First-principles data

Formula  Symmetry  System  Theory  Remark  Strain derivative of the migration barrier for biaxial strain in the (001) plane (tensile positive), minimum over orientations [meV/%]  dE_m/dε for in-plane biaxial strain, (001) plane (ε > 0 in tension, max. over orientations) [meV/%]  Smallest signed change in migration barrier per unit tensile strain over all orientations, uniaxial stress along [110] [meV/%]  Largest (most positive) strain coefficient of the migration energy among orientations, under uniaxial tension along [110] [meV/%]
C-type O3Y2  -  Ru interstitial migration, path: the lowest for long-range travel, charge +1  DFT (PBEsol)  a change of spin could lower the barrier; the supercell may bias an open shell's anisotropy; not checked against measurements  -71  18  -78  80
MgO  Fm-3m  Mn migration by the interstitial mechanism, path: the lowest for long-range travel, charge +2  HSE06 hybrid DFT  a rival form or path lies close; the supercell may bias an open shell's anisotropy; not checked against measurements  -307  148  -156  71